Calculated properties

[r2SCAN+U] rhombohedral MgMn₃O₇ in R-3, calculated at 600 K: heat-carrier mean free path (median) = 59 nm, median group velocity v_g of the heat carriers = 4.7 km/s, median relaxation time τ of the heat carriers = 11 ps